Computed values

- CrNi<sub>6</sub>Sb [P4/mmm, #123], neutral Ni vacancy (next to 4 Cr and 8 Ni), 32-atom simulation cell: PBEsol+DMFT largest lasting moment of a d shell in the paramagnet 3.024 μB, largest instantaneous moment of a d shell 3.414 μB
- FePd<sub>7</sub> [Fm-3m, #225]: HSE06 hybrid DFT density of states within about 0.4 eV of the Fermi level 0.526 states/eV per atom, spin polarisation near the Fermi level -66.59 %, largest spin moment on one atom 3.852 μB
- Sn3TeO4Br2 [Amm2]: HSE06 hybrid DFT calculated band gap 1.96 eV
- TiCrAs [P-62m, #189], Al substituting for As (next to 6 Cr and 3 Ti), 1/9 substitution: GGA-PBEsol substitution energy 1.88 eV
- Y<sub>2</sub>PtGa<sub>2</sub> [C2/m, #12], (010) face, d<sub>slab</sub> = 6.4 Å: GGA-PBEsol work function 3.85 eV
- Zr<sub>2</sub>PtPdGa<sub>2</sub> [P-6m2, #187], (11-20) face, d<sub>slab</sub> = 11.2 Å: r²SCAN+SOC density of states within about 0.2 eV of the Fermi level 0.681 states/eV per atom
- NaZrS<sub>2</sub> [R-3m, #166], (11-20) face, d<sub>slab</sub> = 7.2 Å: GGA-PBEsol surface energy 0.84 J/m²
- AgAlS<sub>2</sub> [P3m1, #156]: GGA-PBEsol shear modulus (Hill average) 35.62 GPa, Young's modulus (Hill average) 94.20 GPa, elastic constant C11 135.1 GPa, elastic constant C12 52.61 GPa, elastic constant C13 58.96 GPa, elastic constant C33 197.0 GPa